{"compound": "ZnHfN2", "space_group": "P3m1", "system": "C substituting for N (6-fold site), 1 in 18", "method": "optB86b-vdW", "calculated widest gap near the Fermi level [eV]": 2.064, "calculated gap between filled and empty levels [eV]": 0.000}
{"compound": "Ge2Si13C", "space_group": "Cm", "method": "HSE06", "calculated widest gap near the Fermi level [eV]": 0.536, "calculated gap between filled and empty levels [eV]": 0.536}
{"compound": "H2MnSeO5", "space_group": "C2/c", "method": "HSE06", "remark": "not the ground state", "calculated widest gap near the Fermi level [eV]": 3.428, "calculated gap between filled and empty levels [eV]": 3.428, "largest spin moment on one atom [μB]": 4.608}
{"compound": "LiNbO3-type ZnSnO3", "space_group": "R3c", "system": "Mn_{Sn}, 1 out of 8", "method": "mBEEF", "calculated widest gap near the Fermi level [eV]": 2.315, "calculated gap between filled and empty levels [eV]": 2.315, "measured": "undoped ZnSnO3 (R3c): band gap 3.4 eV"}
{"compound": "MgGa2GeN4", "space_group": "I-42m", "system": "S substituting for N, 5% S", "method": "LDA", "calculated widest gap near the Fermi level [eV]": 1.969, "calculated gap between filled and empty levels [eV]": 0.000}
{"compound": "CsCl2", "space_group": "I4/mmm", "system": "Ar_{i}^{×}, 30 atoms per supercell", "method": "B1WC", "calculated widest gap near the Fermi level [eV]": 3.502, "calculated gap between filled and empty levels [eV]": 3.502}
{"compound": "Rb4AuI2Cl", "space_group": "P2/m", "system": "S substituting for Cl, 1 in 4", "method": "revM11", "remark": "doubtful", "calculated widest gap near the Fermi level [eV]": 6.617}
{"compound": "Mg2Ag2Ga2Se5I", "space_group": "Cm", "system": "middle one of the dopant pairs", "method": "HSE06", "remark": "doubtful", "calculated widest gap near the Fermi level [eV]": 0.370}
{"compound": "SnSi3Ge4", "space_group": "Fmm2", "method": "DD-RSH-CAM", "calculated widest gap near the Fermi level [eV]": 0.854, "calculated gap between filled and empty levels [eV]": 0.854}
{"compound": "rhombohedral Bi2Te3", "space_group": "R-3m", "system": "Na substituting for Bi, 1 in 14", "method": "DD-r²SCANH", "calculated widest gap near the Fermi level [eV]": 0.892, "measured": "undoped Bi2Te3 (rhombohedral, R-3m): band gap 0.14 eV"}
{"compound": "Cu2SiSe3", "space_group": "Cmc2_1", "system": "Ga_{Si}, 1 out of 6", "method": "HSE06", "calculated widest gap near the Fermi level [eV]": 1.602, "calculated gap between filled and empty levels [eV]": 0.000}
{"compound": "scheelite-type SrCrO4", "system": "Mo_{Cr}, 1 out of 4", "method": "HSE06", "calculated widest gap near the Fermi level [eV]": 4.139, "calculated gap between filled and empty levels [eV]": 4.139, "measured": "undoped SrCrO4 (P21/c): band gap 2.44 eV"}